DFT results

[DFT (r2SCAN)] Fe2Co3Ge (iron cobalt germanide) [P-3m1, trigonal], (11-20)-oriented surface: surface energy = 2.22 J/m²
[hybrid DFT (HSE06)] NdAsO4 [P21/c] (remark: 4f levels left out): computed band gap = 6.24 eV
[DFT (r2SCAN)] FeNiSi (iron nickel silicide) [Pnma, orthorhombic]: formation energy = -0.35 eV per atom
[RPBE] ordered In0.5Al0.5Sb [P-4m2, tetragonal], (112)-oriented surface: adsorption energy of C by RPBE = 3.86 eV
[DFT (r2SCAN)] Tl3Cu3Ta2S8 [C2]: density = 5.88 g/cm³, energy above competing phases = -8 meV/atom, cohesive energy = 4.36 eV/atom
[DFT (r2SCAN)] HoNiGe3 [Cmmm], (100) surface, no spin: work function = 4.29 eV
[r2SCAN+rVV10] Y3InS6 (yttrium indium sulfide) [Cmc21, orthorhombic]: net magnetic moment = 0.00 μB per atom
[r2SCAN (on a learned potential's structures, which DFT didn't relax again where its forces were small, with any size correction from that potential's own relaxations)] Mg6GeO8 [Fm-3m, cubic]: migration barrier for interstitial H along the easiest path = 1.667 eV
[DFT (r2SCAN)] LuYO2(O2) [Cm, monoclinic]: density = 7.26 g/cm³, energy above competing phases = 17 meV/atom, cohesive energy = 6.51 eV/atom
[hybrid DFT (HSE06)] SrNiTeO6 [P312, trigonal]: computed least direct gap = 3.26 eV, computed band gap with spin-orbit coupling = 3.20 eV
[DFT (r2SCAN)] intermetallic AgIn2 [Fm-3m, cubic], (331)-oriented surface: surface energy = 0.63 J/m²
[r2SCAN+rVV10] CaPb31Se32 (calcium lead selenide) [Pm-3m, cubic]: density = 8.08 g/cm³, energy above competing phases = 2 meV/atom, cohesive energy = 3.61 eV/atom
[DFT (r2SCAN)] La4ThN5 (lanthanum thorium nitride) [I4/m, tetragonal]: computed band gap = 0.00 eV
[DFT (r2SCAN)] intermetallic V6IrAl [Pm-3, cubic], (201)-oriented surface: work function = 4.36 eV
[r2SCAN+rVV10, from the elastic constants] stannite Cu2HgSiTe4: longitudinal sound speed of a polycrystal = 3.69 km/s, shear sound speed of a polycrystal = 1.91 km/s, Debye temperature from the elastic constants = 209 K
[DFT (r2SCAN)] Mg3BeS4 [I-42m], (102) surface: surface energy = 0.63 J/m²